Computed values

| crystal | symmetry | system | functional | remark | electron affinity [eV] | experimental value |
|---|---|---|---|---|---|---|
| indium aluminum nitride (InAlN2) | P3m1 | (11-20) face, 8.3 Å thick | GGA-PBEsol | - | 4.48 | - |
| α-cristobalite-like CO2 | - | (001) face, 4.2 Å thick | GGA-PBE | - | 3.81 | - |
| titanium tin sulfide (TiSnS4) | Imma | (110) face, 10.2 Å thick | GGA-PBE | - | 5.41 | - |
| AsSbSeTe2 | R3m | sheet, 3 ML | PBE+D3(BJ) | - | 4.22 | - |
| Al2GeSiO7 | Cm | (010) face, 3.9 Å thick | GGA-PBEsol | - | 4.55 | - |
| θ-Al2O3 | C2/m | (110) face, 11.4 Å thick | vdW-DF-cx | - | 3.41 | Al2O3 (phase not stated): electron affinity = 1.92 eV |
| gallium aluminum oxide (GaAlO3) | R-3 | (0001) face, 17.7 Å thick | GGA-PBEsol | - | 2.87 | - |
| KAgSiO3 | C2/c | (001) surface, 10.0 Å film | r²SCAN | - | 1.53 | - |
| magnesium zinc selenide (MgZnSe2) | P63mc | (10-10) face, 3.5 Å thick | GGA-PBEsol | - | 3.48 | - |
| scandium aluminum oxide (ScAlO3) | R-3 | (11-20) face, 10.0 Å thick | GGA-PBE | - | 2.68 | - |
| CdTeMoO6 | P-421m | sheet, 2 ML | r²SCAN | - | 4.99 | - |
| In2SeS | - | sheet | HSE | doubtful | 3.91 | - |